Q: What does GGA-PBEsol give for Pb9Si in #160?
A: The heat of formation is 0.4 eV atom⁻¹.

Task: estimate the GGA-PBE result for YAl2N3 in #156.
Answer: D_calc 3.922 g/cm³, mean distance to the closest neighbouring atom 1.960 Å, a-axis lattice constant 3.296 Å, cell length c 8.321 Å and mean Y-site bond distance (CN = 4) 2.196 Å